Computed values

Calculations on trigonal Hg4S3Te (space group P3m1, trigonal) with PBEsol yield a volume of 27.7 Å³ per atom.